{"compound": "a-Ga-Zn-O (cation ratio Ga:Zn = 5:1)", "system": "O atom (bonded to 3 Ga and 1 Zn; 3.63 Å from the defect) at an O vacancy (charge 0; the missing O was bonded to 3 Ga; nearest metals Ga at 1.5 Å, Ga at 1.6 Å, Ga at 2.2 Å, Ga at 3.1 Å and Zn at 3.5 Å)", "method": "HSE06 on r2SCAN geometries", "remark": "such values missed their lab check; a learned potential made the glass", "¹⁷O C_Q [MHz]": -1.85}
{"compound": "cubic CdTe", "system": "Re_{Cd}, net magnetization 0 μB (q = +1), 1 μB (q = 0), metastable geometry for q = 0", "method": "DD-r2SCAN", "remark": "a lower electronic state was found; such values missed their lab check", "vertical photoluminescence energy for electron capture at charge +1 [eV]": 0.19, "Franck-Condon photoionization energy for electron release from charge 0 [eV]": 0.69, "classical (Franck-Condon) emission energy for radiative hole capture at charge 0 [eV]": 1.11, "E_opt (vertical), hole photoionization to the valence band from charge +1 [eV]": 1.61}
{"compound": "α-cristobalite SiO2(101) slab bearing 4.9 single silanols (≡Si-OH) per square nanometer of surface", "system": "band of the symmetric C-H stretch of CH3 bonded to C (mixed with the symmetric C-H stretch of CH2 bonded to C and N; 2 modes per cell) at the reacting site after the step O-H* + SiMe3(NEt2) → O-SiMe2(NEt2)* + CH4, cell area 1.6 nm²", "method": "PBEsol", "remark": "not checked against measurements; the product may have lower forms", "IR intensity per cell from the dynamic dipole normal to the surface [km/mol]": 9.5}
{"compound": "gaseous AsOI2", "system": "name: diiodooxoarsenic", "method": "binary-encounter-Bethe (BEB) theory on G0W0 levels//ωB97X-D3(BJ)", "remark": "not checked against measurements", "rate coefficient for ionization by electron impact (Maxwell–Boltzmann distribution, k_BT_e = 2 eV) [m³/s]": 6.4e-16, "rate coefficient for ionization by electron impact (Maxwell–Boltzmann distribution, k_BT_e = 3 eV) [m³/s]": 4.9e-15, "rate coefficient for ionization by electron impact (Maxwell–Boltzmann distribution, k_BT_e = 5 eV) [m³/s]": 2.9e-14, "rate coefficient for ionization by electron impact (Maxwell–Boltzmann distribution, k_BT_e = 10 eV) [m³/s]": 1.3e-13}
{"compound": "C", "space_group": "Fd-3m, cubic", "system": "Ag_{C}, charge +2, spin 1/2, about C3v symmetry, nucleus: C with 3 C at 1.49 Å and 1 Ag at 1.89 Å, with the most spin", "method": "PBEsol on HSE06 geometries", "carbon-13 contact hyperfine coupling [MHz]": 41.7, "dipolar part of the ¹³C hyperfine interaction, (A∥ − A_iso)/2 [MHz]": 50.4, "Voronoi spin population of the atom [electrons]": 0.399}
{"compound": "amorphous In-Zn oxide (In:Zn = 1:2)", "system": "O atom (bonded to 2 In and 2 Zn; 2.97 Å from the defect) at interstitial H (charge +1; as a hydroxyl; nearest metals Zn at 2.4 Å, Zn at 2.5 Å, Zn at 2.5 Å, In at 2.6 Å and Zn at 2.6 Å)", "method": "LAK on r2SCAN geometries", "remark": "such values missed their lab check; a learned potential made the glass", "¹⁷O C_Q [MHz]": 2.13}
{"compound": "the aqueous cleavage of the Sn-O bond of Sn(OH)3-OIn(OH)2(H2O) (a cluster model of an oxide of In, Ga, Zn or Sn, such as IGZO or ITO) by H3PO4", "system": "3 further explicit waters, etchant at 1 mol/L, a path on which the metal first binds the new group", "method": "ωB97M-V/SMD//B3LYP-D4", "remark": "this method missed its lab check; the change with temperature is unreliable; the metal has fewer neighbors than in many solids, so may react far more easily than its film; the metal may hold too few waters; ωB97M-V's barriers on metals are below measured ones; forms with a further bridge, which can be much lower, were left out", "activation free energy at 80 °C (largest rise from the reactants or any earlier minimum, on or off the pathway) [kJ/mol]": 64.1, "log10(k_Eyring/s⁻¹) per bond at 80 °C with 1 mol/L etchant": 3.4, "activation free energy at 160 °C (largest rise from the reactants or any earlier minimum, on or off the pathway) [kJ/mol]": 65.9, "log10(k_Eyring/s⁻¹) per bond at 160 °C with 1 mol/L etchant": 5.0}
{"compound": "m-O2Zr", "system": "Al_{Zr}-Ta_{Zr} associate, charge -1, spin 1/2, about C1 symmetry, nucleus: Ta with 7 O at 2.02 to 2.23 Å, part of the defect and with the most spin", "method": "PBEsol on HSE06 geometries", "remark": "transition-metal guests' couplings missed their lab check; much of the isotropic part may be the PAW potential's error; the PAW potential made test molecules' isotropic parts too large; the orbital term is left out, and may be large; the isotropic part lacks core polarization", "Fermi contact term of the ¹⁸¹Ta hyperfine coupling [MHz]": -209}
{"compound": "CH3CH2I* → CH3CHI* + H* on Mo(110) already carrying 3.6 × 10¹⁴ PF3/cm²", "system": "surface cell area 1.12 nm²", "method": "harmonic transition-state theory on RPBE//rev-vdW-DF2", "remark": "the path may rise further; any barrier to entering the layer is left out; only an estimate, as no saddle converged; further bonds break past the saddle", "decadic logarithm of the reactive sticking coefficient at 300 °C in the absence of blocking by the layer": -10.1}
{"compound": "amorphous In-Ga-Zn oxide (In:Ga:Zn = 3:2:1)", "system": "O atom (bonded to 2 In and 1 Ga; 2.82 Å from the defect) at an O vacancy holding one H (charge +1; as H on metal; the missing O was bonded to 2 In and 2 Ga; nearest metals Ga at 1.8 Å, Ga at 2.1 Å, In at 2.5 Å, In at 2.6 Å and In at 3.6 Å)", "method": "r2SCAN", "remark": "not checked against measurements; a learned potential made the glass; without the cell's charged background, about 0.2 eV higher per unit of positive charge; with the core hole its sign may differ", "initial-state ΔBE(O 1s) vs. the O mean in the defect-free film [eV]": -0.31, "O 1s binding energy shift in the initial-state approximation, relative to the same atom without the defect [eV]": 0.23}
{"compound": "reaction chd* → cyclo[CH2CHCHCHCHCH]* + H* on Ir(111) precovered with 6.8 Cl per nm²", "system": "1.03 nm² cell, chd: 1,3-cyclohexadiene", "method": "harmonic transition-state theory on rev-vdW-DF2", "remark": "this method missed its lab check on clean surfaces' barriers; the barrier may be too high, as the path starts above the reactants' lowest state; the layer rearranges into a higher form than its reference, and a lower one may exist; any barrier to entering the layer is left out; may be too fast, as any rise to the separated fragments isn't counted", "decadic logarithm of the reactive sticking coefficient at 300 °C in the absence of blocking by the layer": -0.2}
{"compound": "wurtzite AlN", "system": "Ga_{Al}-v_{N} associate, charge +3, atom: N with 1 Ga at 1.86 Å and 3 Al at 1.89 to 1.93 Å, 1.9 Å from the defect", "method": "r2SCAN ΔSCF", "remark": "such values missed their lab check", "N 1s core-electron binding energy shift (ΔCEBE) relative to the pristine lattice [eV]": 1.72, "N 1s initial-state CLS vs. defect-free bulk [eV]": 1.97, "screening contribution to the N 1s binding-energy shift with respect to the pristine crystal [eV]": -0.25}
{"compound": "Si(110) slab with H atoms on the remaining surface sites", "system": "band of the symmetric C-H stretch of CH3 bonded to Ge (one mode per cell) at the reacting site before the step CH3* + H* → CH4(g) (at two bonded surface atoms (Ge-CH3 and Ge-H)), cell area 1.3 nm²", "method": "PBEsol", "bond length averaged over the stretching bonds [Å]": 1.101}
{"compound": "amorphous multicomponent oxide with In, Ga and Zn cations in a mole ratio of 3:1:1", "system": "O atom (bonded to 2 In and 1 Zn; 3.44 Å from the defect) at an O vacancy (charge +2; the missing O was bonded to 2 In and 1 Ga; nearest metals Ga at 1.8 Å, In at 2.0 Å, In at 2.5 Å, In at 3.4 Å and Zn at 3.5 Å)", "method": "r2SCAN", "remark": "not checked against measurements; a learned potential made the glass; includes a lasting rearrangement of the glass; without the cell's charged background, about 0.2 eV higher per unit of positive charge; with the core hole its sign may differ", "initial-state ΔBE(O 1s) vs. the O mean in the defect-free film [eV]": 0.15, "O 1s binding energy shift in the initial-state approximation, relative to the same atom without the defect [eV]": 0.49}
{"compound": "amorphous InGaZnO4 with 6.9 OH per nm²", "system": "band of the bend of OH bonded to Ga (mixed with the Mo-O stretch of OH bonded to Mo; one mode per cell) at the reacting site after the step O-MoO2Cl* + H2O → O-MoO2(OH)* + HCl (earlier: MoO2Cl2 binds at O-H and loses Cl as HCl), 1.2 nm² cell", "method": "rev-vdW-DF2", "remark": "such values missed their lab check in r2SCAN+rVV10; one small patch, and a learned potential made the glass; the product may have lower forms", "harmonic frequency [1/cm]": 830}
{"compound": "RuSi", "space_group": "Pm-3m", "system": "Mo migration by the vacancy mechanism, on Ru's site, paired with a vacancy of Ru", "method": "PBEsol on r2SCAN geometries", "remark": "not checked against measurements; an upper bound; activation energies built on it missed their lab check", "3D migration barrier [eV]": 3.56, "maximum saddle-point energy of the dopant-moving jumps, with the lowest dopant–vacancy pair as zero [eV]": 3.39}